When Ti3O5 (Cmc2_1) is calculated with r2SCAN+U, the a-axis hole effective mass is 2.4 m_e and the m*h,∥c is 8.7 m_e.
When BiAm3O3 (C2/m) is calculated with DFT (r2SCAN) (remark: metallic, and in good metals electrons carry most of the heat), the Pugh's ratio B/G is 2.39, the longitudinal speed of sound is 3.32 km/s, the sound velocity vT (shear mode) is 1.72 km/s, the vm is 1.92 km/s, the Debye temp. is 208 K and the minimum phonon thermal conductivity is 0.50 W/m-K.
When Y3Pd12Ga (P4/mmm) is calculated with DFT (r2SCAN), the product of resistivity and electron mean free path along the least favourable axis is 21.9 ×10⁻¹⁶ Ω m².
When C10H15N3O2 (P2/c) is calculated with r2SCAN+rVV10, the O-site Vzz is 20.6 ×10²¹ V/m², the O quadrupolar asymmetry parameter ηQ is 0.97, the O NQCC (absolute value) is 12.8 MHz and the highest NQR transition frequency for O is 3.39 MHz.
When HoBr2Cl (C2/m) is calculated with r2SCAN+rVV10 (remark: 4f levels left out), the distance to the convex hull is 7 meV atom⁻¹ and the density is 4.56 g/cm3.
When LaInAs (P4/nmm) is calculated with r2SCAN+rVV10, the As 4s PDOS per atom integrated over occupied states is 1.5, the mean energy of the filled arsenic 4s states measured from the Fermi level is -10.89 eV, the As 4p PDOS per atom integrated over occupied states is 3.7 and the mean energy of the filled arsenic 4p states measured from the Fermi level is -2.78 eV.
When FePd9Ag2 (P4/mmm) is calculated with DFT (r2SCAN), the N(EF) is 0.84 per eV per atom.
When maricite NaNiPO4 is calculated with r2SCAN+U, the AFM ordering temperature (TN) is 17 K, the T_MFA is 21 K, the Weiss temperature is -21 K, the magnon bandwidth is 5.4 meV, the maximum spin-wave velocity is 3.3 km/s and the lowest magnon velocity is 2.6 km/s.
When C16H13N3O5S (P-1) is calculated with r2SCAN+rVV10 shifted to the HSE06 gap, the direct absorption onset at α = 1 μm⁻¹ is 3.23 eV, the computed energy difference ΔE (absorption onset minus band gap) is 0.02 eV, the direct absorption onset at α = 10 μm⁻¹ is 3.90 eV, the direct absorption coefficient at 589 nm is 0.00 per μm and the ideal solar cell efficiency for a 0.5 μm thick absorber with direct absorption only is 2.6 %.
We ran DFT (r2SCAN) on Rb4Hg2O (C2/m) and found that its minimum rubidium–oxygen bond distance d_min is 2.70 Å and its Hg–Hg nearest-neighbor distance is 2.95 Å.
We ran r2SCAN+U on CsNp(SO4)2 (P2_1/c) and found that its magnetisation μ0M is 0.25 T.
We ran r2SCAN+rVV10 on SrPd2F6 (C2/m) and found that its magnetization M is 0.00 μB per atom.
When C6H8Cl4N4Pt (C2/c) is calculated with r2SCAN+rVV10, the conduction-band effective mass along a is 0.75 m_e and the electron effective mass along [010] is 27 m_e.
We ran DFT (r2SCAN) on Ba4RuRe2O12 (R-3m) and found that its average electron effective mass is 1.90 m_e.
We ran hybrid DFT (HSE06) on BaCl4 (P-1) and found that its computed electronic band gap is 3.95 eV.
We ran DFT (r2SCAN) on TaO(AsO4) (Pnma) and found that its mh* along b is 0.96 m_e, its m*h,∥c is 18 m_e and its a-axis hole effective mass is 29 m_e.